Computed values

CaGaSrZn (F-43m), using the SrCaMgGa cell parameters by AM05 (remark: doubtful) → average v_F 5.879 10⁵ m/s
ZrNbGe2Sb2 (P4mm), -3% biaxial strain in the (001) plane by HSE06 → calculated E_g 0.00 eV
Hg₅SSeTe₃ (R3m), -1% strain applied along the [0001] axis by Stillinger-Weber (force field) → E_strain 0.505 meV/atom, uniaxial tensile stress (negative in compression) -0.524 GPa
MgMoN₂ (P6₃/mmc), under biaxial strain of +1.5% in the (10-10) plane by PBEsol → minimum optical phonon frequency ω_min at the Γ point (imaginary modes negative) 112.7 cm-1, average electronic part of the relative permittivity 11.57, zero-frequency electronic refractive index (directional average) 3.401
RbScTe₂ (R-3m) by rSCAN (remark: doubtful: it includes the strain energy of another functional's geometry) → formation energy -1.46 eV per atom
GaLaPt₂Ti (I-4m2) by HISS → calculated E_g 0.00 eV
γ-molybdenum monocarbide by r2SCAN+rVV10 → D(E) averaged from about 0.2 eV below to about 0.2 eV above E_F 0.195 states/eV per atom, average v_F 5.879 10⁵ m/s
NbSi₂Ti (Amm2) by HSE06 → calculated E_g 0.00 eV
Au₂InPd (P4/mmm) by PBEsol → single-crystal elastic constant C13 144.8 GPa, single-crystal elastic constant C33 183.1 GPa, single-crystal elastic constant C44 43.59 GPa, Poisson's ratio ν_H in the Hill approximation 0.407, longitudinal acoustic velocity (polycrystalline average) 3.629 km s⁻¹, transverse acoustic velocity v_T in polycrystalline form 1.440 km s⁻¹
AuIn₂SbSn₂ (R-3m) by PBEsol → cell parameter a 5.377 angstrom, lattice parameter c 17.96 angstrom, volumetric mass density 8.705 g cm⁻³, mean NN distance 2.877 angstrom
CsF₆FrPb₂ (Fm-3m), (111) in-plane biaxial strain of -2.4%, no out-of-plane cell relaxation by TPSS → calculated smallest direct gap 2.732 eV
AcAlTe2 (P21/m) by r2SCAN → cell parameter a 6.531 angstrom, lattice constant b 4.549 angstrom, lattice parameter c 9.136 angstrom, volumetric mass density 6.647 g cm⁻³, mean NN distance 2.964 angstrom, conventional unit-cell parameter β 110.4 degrees
AlBa₂O₆Ru (Fm-3m) by HSE06 (remark: not the ground state) → maximum local spin moment 1.771 μB
C15 Co₂Ti (Fd-3m), (110) in-plane biaxial strain of +3%, no out-of-plane cell relaxation by HSE12 → minimum optical phonon frequency ω_min at the Γ point (imaginary modes negative) -142.4 cm-1
titanite-type CaGe₂O₅ (C2/c) by r2SCANh → calculated E_g 4.39 eV
MoPt₂W (P4/mmm) by SCAN → volume 14.7 Å³/atom
IrSc₂Sn (P4/mmm) by PBEsol → volume 19.2 Å³/atom
In3P2As (Imm2) by r2SCAN → formation energy -0.37 eV per atom
Bi2AsSeS (C2/m) by PBEsol0 → calculated E_g 1.20 eV
WZ aluminium arsenide, at 4 GPa by LDA → calculated smallest direct gap 1.896 eV [experiment: AlAs (cubic, F-43m) at ambient pressure: smallest direct gap = 2.95 eV]
BaSn₃Te₄ (Pm-3m) by MS-PBEl (remark: doubtful: the gap is so narrow that the bands may be inverted) → reciprocal of the direction-averaged inverse hole effective mass 0.047 m0
GaInZr₄ (C2/m) by LDA → D(E) averaged from about 0.2 eV below to about 0.2 eV above E_F 0.787 states/eV per atom
AlB₂InN₄ (Pm) by PET-OMAD-S (machine-learned potential) → volume 9.0 Å³/atom
HfNi₂Si₂ (I4/mmm), at 5 GPa by HSE06 → volume 13.0 Å³/atom